Computed values

r²SCAN gives V4MoSn (Amm2, No. 38) an average bond length from V to its 8 closest atoms of 2.675 angstrom.

GGA-PBEsol predicts that Li4Sr2AsPH2 (Amm2, No. 38) has a polycrystalline longitudinal sound velocity of 5.150 km s⁻¹, a transverse sound velocity v_t of the polycrystalline aggregate of 3.179 km s⁻¹ and a Debye temperature from elastic wave velocities of 411.9 K.

HISS+SOC predicts that InGa4AlSb6 (Cm) has a theoretical smallest valence-to-conduction band gap at the same k-point of 0.836 eV and a hole eff. mass (directional harmonic avg.) of 0.110 mₑ.

HSE gives NaPoSeS (F222, No. 22) a density of states within about 0.4 eV of the Fermi energy of 0.180 states/eV per atom.

HSE gives Cd substituting for Ga (next to 2 As, 1 P and 1 Sb) in Ga6PAs3Sb2 (C2) (1 in 24) (remark: doubtful) a substitution energy of 1.22 eV.

HSE gives Na substituting for Sn in rutile SnO2 (P42/mnm) (12.5% Na) (remark: doubtful) a theoretical width of the largest electronic gap close to E_F of 0.773 eV. In the lab, undoped SnO2 (P42/mnm) shows a band gap of 3.5 eV (approximate).

PBEsol+D3(BJ) predicts that a (100)-oriented surface of Na5InO4 (Pmmn, No. 59) (thickness t = 11.0 Å) has an electron affinity of 2.10 eV.

HISS gives a (100)-oriented surface of Mg2Zn3S5 (I-4m2, No. 119) (thickness t = 3.9 Å) an IP of 7.47 eV.